OFR2 run on BaSnCu2P2 (No. 164) finished: formation energy = -0.39 eV per atom
DFT-PBEsol run on Cr2FeGa (No. 216) (remark: doubtful) finished: formation energy = 0.01 eV per atom
DFT-PBEsol run on KInAs (No. 12) finished: formation energy = -0.41 eV per atom
MACE-MPA-0 (machine-learned potential) run on Co3Ge2 (No. 166) finished: formation energy = -0.17 eV per atom